Q: What does DFT (PBEsol) give for orthorhombic AlGa2PtLa in Imm2?
A: The K0 is 100 GPa.

Q: What does GFN1-xTB (tight binding) give for orthorhombic SnSi2Ge3C2 in Pmm2?
A: The average volume per atom is 15.7 Å3/atom.